In-Ga-Zn oxide (amorphous, 10:1:1 metal atomic ratio), In atom (bonded to 5 O; 3.45 Å from the defect) at interstitial H (charge -1; as a hydroxyl; nearest metals In at 2.6 Å, In at 2.6 Å, In at 2.7 Å, In at 2.8 Å and In at 3.1 Å) by LAK on r2SCAN geometries (remark: such values missed their lab check, which had only other elements; a learned potential made the glass; it may ionize in a larger cell; metals trap two of the electrons, and in HSE06 such forms are almost never as stable as charge +1) -> ¹¹⁵In NQCC (C_Q) 243 MHz
the reaction Ir(C2H4)2(acac)* → Ir(CH3C(O)CC(CH3)O)(C2H4)2* + H* on Ir(211) precovered with 5.5 H per nm², 1.82 nm² cell, acac: acetylacetonate by rev-vdW-DF2 -> d(C–H) at the transition state for the bond being cleaved 1.53 Å, ν_imag of the transition state (magnitude, slab frozen) 852 cm-1, q_ads(TS), net Bader charge 0.07 e, E_ZPE(TS) − E_ZPE(IS) -0.17 eV
a free-standing (011) film of 8 cation layers cut from polar orthorhombic (Pca21) ZrO2, polar axis c, with 1 × (3 O replaced by 2 N) on each face per 38 Å² cell by PBEsol on r2SCAN+rVV10 geometries (remark: not checked against measurements) -> electron potential energy in vacuum outside the positive polar surface minus that outside the negative one -0.49 eV
Mo(110)-(2×1) with 0.5 ML of O in threefold hollow sites, O atom (in C4H10O3P; bonded to P, and to Mo of the surface; accepting an H bond from O) of reacted BuPO3H2 (split into C4H10O3P (on Mo) and H (on O)), coverage 0.55 × 10¹⁴ cm⁻² by PBEsol ΔSCF on r2SCAN+rVV10 geometries (remark: its lab check passed, but had no case like this; other products may be lower) -> O 1s binding energy (referenced to the Fermi level, calibrated to one measured line) 531.63 eV
O2 as a molecular interstitial in an amorphous oxide with cation composition Ga:Zn = 1:2, averaged over sites lining the voids by r2SCAN (remark: a learned potential made the glass; not checked against measurements; it may sooner change its charge at most sites; a lower hop is often missed; one hop doesn't show how mobile it is; the sites that gave a value needn't be typical) -> minimum activation energy for a single O2 diffusion jump in the 0 charge state 1.35 eV
the reaction COOH* → CO* + OH* on Al/Cu-terminated η2-CuAl(001) (axes b < c < a) by RPBE//rev-vdW-DF2 (remark: not checked against measurements) -> reaction energy at infinite separation of the adsorbed species -0.25 eV
gallium(III) arsenide, point defect Ni_Ga, lowest formation energy configuration for each q by HSE06 (remark: a charge isn't stable at this strain) -> Fermi level above EV at which the stable charge state changes between -1 and -2, for a hydrostatic volume change of +1.5% 1.260 eV, (-1/-2) transition level above the valence band maximum under +2% biaxial (001) in-plane strain, for the lowest-energy orientation 1.129 eV, defect level E(-1/-2) − Ev in the most stable orientation, uniaxially stressed along [110] to +1% strain 1.251 eV
beta-silicon nitride, point defect Rh_i, q = +1, S = 1, approximate S6 symmetry by r2SCAN on HSE06 geometries -> total spin population on the N atoms 0.40 electrons, total spin population on the Rh atoms 1.60 electrons, total spin population on the Si atoms 0.00 electrons
zinc blende Zn0.67Mg0.33O with Li on 8.33% of the cation sites and compensating vacancies on 4.17% of the O sites, stress-free, one quasi-random Zn28Mg16Li4O46 cell by LDA (remark: not checked against measurements) -> lattice parameter a 4.504 Å
In-Ga-Zn oxide (amorphous, 1:2:1 metal atomic ratio), Ga atom (bonded to 4 O; 3.22 Å from the defect) at an O vacancy (charge +2; the missing O was bonded to 1 In, 1 Ga and 1 Zn; nearest metals Zn at 2.4 Å, Ga at 2.8 Å, In at 2.9 Å, Ga at 3.1 Å and Ga at 3.2 Å) by LAK on r2SCAN geometries (remark: such values missed their lab check; a learned potential made the glass) -> ⁷¹Ga C_Q -13.9 MHz
clean AlN(10-10), C atom (bonded to H and 2 C, and to Al of the surface; one of 2 alike) of adsorbed RuCp2 (with a ligand detached from its metal), coverage 1.08 × 10¹⁴ cm⁻² by HSE06 ΔSCF on r2SCAN+rVV10 geometries (remark: not checked against measurements; partly dissociated, with a bond stretched by over 18%) -> core-level C 1s binding-energy shift (relative to C bonded to H, 2 C and Ru in gaseous RuCp2) -0.70 eV
ordered Mg0.75Cd0.25Te in P-43m, point defect Au_Cd, ordered alloy by HSE06 -> ZPL (e⁻ capture at q = 0) 1.97 eV, Franck–Condon relaxation energy on electron trapping by the 0 charge state 0.26 eV, ⟨ħω⟩ (e⁻ capture, initial q = 0) 23 meV, lower-bound estimate of the Huang–Rhys parameter S for electron trapping in charge state 0 11.5, classical NMP barrier (e⁻ capture, initial charge state 0) 2.76 eV, emission maximum assuming radiative electron capture by a center of charge 0 1.71 eV
indium gallium oxide (amorphous, 1 In per 2 Ga), O atom (bonded to 1 In and 2 Ga; 3.84 Å from the defect) at an O vacancy holding one H (charge -1; as H on metal; the missing O was bonded to 1 In and 2 Ga; nearest metals Ga at 1.5 Å, In at 1.6 Å, Ga at 2.3 Å, Ga at 3.3 Å and In at 3.4 Å) by r2SCAN (remark: not checked against measurements; a learned potential made the glass; metals trap two of the electrons, and in HSE06 such forms are almost never as stable as charge +1; without the cell's charged background, about 0.2 eV higher per unit of positive charge; with the core hole its sign may differ) -> O 1s XPS binding energy shift (initial-state approximation) referenced to the mean of all O sites in the defect-free film 0.54 eV, initial-state contribution to the O 1s binding energy shift, referenced to the same atom with no defect present -0.02 eV
Tl-doped Si3Ge (P-4m2, 6.25% of Ge sites substituted, 7.5×10²⁰ cm⁻³), neutral dopants arranged periodically in an ordered alloy, fixed undoped r2SCAN cell, without spin-orbit interaction by LAK on r2SCAN geometries (remark: not checked against measurements) -> doping-induced valence band edge shift (aligned at the host cores) 0.214 eV, spectral weight retained by the valence band edge 84 %, Tl character of the VBM 7.8 %, ΔE_CBM (doped minus undoped, host cores aligned) 0.035 eV, spectral weight retained by the conduction band edge 97 %, Tl contribution to the conduction band minimum 3.5 %
germanium, O_i–Vac_Ge, spin-polarized, total moment 0 μB at charge state 0 and 1 μB at charge state -1 by DD-r2SCAN (remark: such values missed their lab check) -> 0 K emission peak width (FWHM) for capture of a CBM electron by the 0 charge state 0.08 eV, FWHM at 0 K of the luminescence from hole capture by a centre of charge -1 0.07 eV
In-Ga-Zn oxide (amorphous, 3:1:1 metal atomic ratio), O atom (bonded to 4 In; 3.91 Å from the defect) at interstitial H (charge -1; as H on metal; nearest metals In at 1.8 Å, In at 2.2 Å, In at 2.8 Å, Ga at 3.6 Å and In at 3.6 Å) by LAK on r2SCAN geometries (remark: such values missed their lab check; a learned potential made the glass; the structure isn't a minimum in HSE06; usually not the lowest form at this charge; includes a lasting rearrangement of the glass) -> ¹⁷O QCC (C_Q) 2.97 MHz